Calculated properties

- elementary step HCO* → CO* + H* at the Al/Ir-terminated (110) surface of IrAl: rev-vdW-DF2 transition-state C–H bond length for the bond being broken 1.20 angstrom, absolute value of the transition-state imaginary frequency, frozen slab 150 cm⁻¹, q_Bader(ads) at the TS -0.24 e, ZPE difference between transition state and initial state -0.10 eV
- I2 stacking fault on (0001) in a random wurtzite Al0.833In0.167N alloy, without segregation: DFT (r2SCAN) normal displacement across the fault (positive for expansion) 0.045 angstrom
- CH₃Cl* dissociation to CH₃* + Cl* over the hexagonal MoSi₂(101̄1) surface with Si termination: r²SCAN+rVV10//rev-vdW-DF2 (remark: the same calculation in rev-vdW-DF2 missed its lab check) E_a from the adsorbed reactant 1.04 eV, E_TS relative to the gas-phase reactant 0.67 eV
- isolated Cr atom on a single MoS₂ layer: DFT-PBEsol (remark: the same calculation in r2SCAN+rVV10 missed its lab check on metal adatoms) atomic adsorption energy with respect to the isolated atom (negative means binding) -1.554 eV